## HfWSi (Fmmm, #69)
PET-OMat-S (machine-learned potential) results
lowest zone-center optical phonon frequency (negative if imaginary): 102.0 cm-1

## VCo<sub>3</sub>Al<sub>2</sub> (P4/mmm, #123), using the VCo<sub>3</sub>Ga<sub>2</sub> cell parameters
LDA results
computed E<sub>gap</sub>: 0.00 eV